Simulation summary

Compound; Symmetry; Case; measured; Functional; Remark; Result
Sn2GeSe6; P-31m; at 3 GPa; -; PBE+D3(BJ); without LO-TO splitting; highest zone-center phonon 253 cm⁻¹
HfO6Pb2Sn; I4/m, #87; -; -; PBEsol; -; volume 13.5 Å³ per atom
titanium dioxide(B); C2/m, #12; -; TiO2 (rutile, P42/mnm): bulk modulus = 211 GPa; Buckingham (force field); -; bulk modulus 184 GPa
AsInNSb; P3m1, #156; -; -; r2SCAN; -; volume 22.6 Å³ per atom
BiGe2SbTe5; R3m, #160; -; -; PET-MAD-S 1.6 (machine-learned potential); doubtful: it includes the strain energy of another functional's geometry; formation energy -0.12 eV per atom
Ba3P; P63/mcm; -; -; r2SCAN; -; density of states within about 0.2 eV of the Fermi level 0.923 states/eV per atom
GaSc2; P6_3/mmc, #194; -; -; r2SCAN; -; "density 4.335 g/cm³; mean distance to the nearest neighbour 2.869 Å; lattice constant a 4.805 Å; lattice constant c 6.117 Å; mean distance from the Ga site to its 11 nearest neighbours 3.040 Å"
Al2Ni; Fm-3m, #225; with the lattice vectors of RhAl2; -; LDA; without LO-TO splitting; highest zone-center phonon 266 cm⁻¹